DFT results

formula & space group & system & functional & remark & result & lab value \\
\hline
RbGdS4 & P4/nbm & - & r2SCAN+rVV10 & - & theoretical density 4.23 g cm⁻³; decomposition energy (negative if stable) -1 meV per atom; cohesive energy (E_coh) 4.35 eV atom⁻¹ & - \\
Cu2O3 & R-3c & (11-23) surface & r2SCAN+U & - & γ_surf 1.03 J/m² & - \\
Cu2WSe4 & I-42m & - & vdW-DF-cx & - & volume per atom 23.0 Å3/atom & - \\
Ga3LaO7Sr & Cmm2 & - & r²SCAN & - & magnetic moment per atom 0.00 μB/atom & - \\
CdP4Si2Zn & I-42m & - & r²SCAN & - & formation energy per atom -0.26 eV atom⁻¹ & - \\
Al8CaFe4 & I4/mmm & - & r²SCAN & - & calculated bandgap 0.00 eV & - \\
copper germanium selenide & Cc & - & r²SCAN & - & magnetic moment per atom 0.00 μB/atom & - \\
DyO6SbSn & P312 & - & HSE & - & formation energy per atom -2.19 eV atom⁻¹ & - \\
ferroelectric LiTaO3 & R3c & gap: HSE06, wavelength: 589, thickness: 500 & an independent-particle absorption spectrum (r2SCAN, shifted to HSE06's gap) & - & calculated absorption onset offset E_onset − Eg 0.05 eV; RI at 589 nm 2.12; Δn(589 nm) 0.023 & refractive index = 2.176 (single crystal, n0), size of the birefringence = 0.006 (single crystal, at 589 nm) \\
AgSn2Sb3 & P-3m1 & - & r²SCAN & - & magnetic moment per atom 0.00 μB/atom & - \\
Ca2SnO4 & Pbam & - & HSE & - & calculated lowest direct bandgap 4.57 eV & band gap = 5.05 eV \\
CGeTiV & P63mc & - & r2SCAN, for the best-conducting or the mean polarisation & above a zero of ε1 at 0.66 eV that is too damped to count & energy of the lowest-lying plasmon mode for the most conducting or the mean polarization 18.58 eV & - \\